Computed values

hexagonal V₂AlC (vanadium aluminium carbide) in P6₃/mmc, hexagonal, Y_Al center by r2SCAN -> Y site moment, m(Y) 0 Bohr magnetons, relaxation volume 12.5 Å^3, shortest Y-V interatomic distance 2.81 angstrom, shortest Y-Al interatomic distance 2.95 angstrom